loss of a C atom from CCN* to the Si-terminated CoSi2(111) surface, leaving CN* + C*
functional: harmonic transition-state theory on r2SCAN+rVV10//rev-vdW-DF2
remark: the same calculation in rev-vdW-DF2 missed its lab check on barriers
200 °C forward rate constant, log10(k/s⁻¹): 2.2
300 °C forward rate constant, log10(k/s⁻¹): 4.1
400 °C forward rate constant, log10(k/s⁻¹): 5.4

the aqueous oxidation of the Si-Si bond of SiH2(OH)-SiH2F (a cluster model of silicon) by peracetic acid, 3 further explicit waters, etchant at 1 mol/L, multistep oxidation
functional: LC-ωPBE-D3(BJ)/SMD//B3LYP-D4
remark: this method missed its lab check; the change with temperature is unreliable
log10 of the pseudo-first-order Eyring rate constant per bond in s⁻¹ at 80 °C and 1 mol/L etchant: -0.8

amorphous InGaZnO4 (cooled at 3 K/ps), In atom (bonded to 6 O at 2.07 to 2.25 Å), defect-free, quenched sample 2
functional: r2SCAN with semicore states
remark: such values missed their lab check, which had only other elements; a learned potential made the glass
¹¹⁵In NQCC (C_Q): -143 MHz

an isolated pair of neutral K and Sc atoms, lowest electronic state found
functional: scalar-relativistic r2SCAN
E(next) − E(lowest) for the electron configurations found at R = 2.2 Å: 0.46 eV
E(next) − E(lowest) for the electron configurations found at R = 2.4 Å: 0.43 eV
E(next) − E(lowest) for the electron configurations found at R = 2.6 Å: 0.36 eV
E(next) − E(lowest) for the electron configurations found at R = 2.8 Å: 0.28 eV

the gas-phase reaction MoCl5 + Si(NH2)4 → Mo(NHSi(NH2)3)Cl4 + HCl, second reactant: a molecular model of an amino group; surface modeled: silicon nitride
functional: transition-state theory with Eckart tunneling on ωB97M-V//ωB97X-D3(BJ) (ωB97X-V for some structures)
remark: not checked against measurements; another of the model's groups binds in the highest saddle, which may lie too low; overstated, as the saddle lies below the reactants
common logarithm of the limiting high-pressure reaction probability per collision at 100 °C: -4.6
common logarithm of the limiting high-pressure reaction probability per collision at 200 °C: -5.1
common logarithm of the limiting high-pressure reaction probability per collision at 300 °C: -5.4
common logarithm of the limiting high-pressure reaction probability per collision at 400 °C: -5.6

an isolated pair of neutral S and Hg atoms, lowest electronic state found, relative to the separate atoms
functional: scalar-relativistic ωB97M-V
remark: not checked against measurements
E_int at R = 1.3 Å: 36.82 eV
E_int at R = 1.4 Å: 23.41 eV
E_int at R = 1.5 Å: 14.54 eV
E_int at R = 1.6 Å: 8.682 eV
E_int at R = 1.8 Å: 2.442 eV
E_int at R = 2 Å: 0.095 eV

an extra Tl atom in hydrogenated amorphous silicon carbonitride (SiCN:H) with 39% H, charge 0, mean over cells' lowest sites
functional: DFT (r2SCAN)
remark: this method missed its lab check; the glass is a bond-switching model
separation of the thallium atom from its closest neighbor: 2.59 Å

initially bare TiN(100), then modified (N replaced by 2 O: 1.4 per nm²), recoil ejection of O from the surface, outermost O atom with 1 O-Ti bond to the surface, recoil along the outward surface normal, 0.71 nm² cell, 0 K
functional: r2SCAN molecular dynamics
remark: not checked against measurements
outward kinetic energy of the emitted oxygen atom far from the surface, estimated for a recoil of 8.362 eV: 0.22 eV
outward kinetic energy of the emitted oxygen atom far from the surface, estimated for a recoil of 10.8 eV: 2.90 eV

N_O in amorphous In-Ga-Zn-O (In:Ga:Zn = 3:1:2), O site coordinated by one Ga (1.88 Å), one Zn (1.98 Å) and two In (2.11, 2.27 Å) in the pristine host
functional: DD-PBE0
remark: a learned potential made the glass; not checked against measurements, and a related check on crystals missed; a single hole may be bound too weakly; one site in one model; may include the glass's own relaxation; a lower form of another sort isn't counted
effective correlation energy U_eff: -1.01 eV

a-InGaO (In:Ga = 2:1), In atom (bonded to 5 O at 2.09 to 2.52 Å), quenched structure 2, no defects
functional: HSE06 on r2SCAN geometries
remark: such values missed their lab check, which had only other elements; a learned potential made the glass
¹¹⁵In NQCC (C_Q): -231 MHz

reaction Si(OH)3-OSi(OH)3 + HF + CH3COOH (aq, Si-O cleavage, SiO2 cluster model), 3 further explicit waters, etchant at 1 mol/L, its parts already together, a second alternative to the lowest path found, associative path
functional: ωB97M-V/C-PCM//B3LYP-D4
remark: this method missed its lab check
overall free-energy barrier ΔG‡ (25 °C, largest climb from the reactants or any earlier minimum): 64.4 kJ/mol

Te substituting for Mo in free-standing monolayer 2H-MoTe2
functional: r2SCAN+rVV10
most stable charge state for E_F at midgap: 0.00 e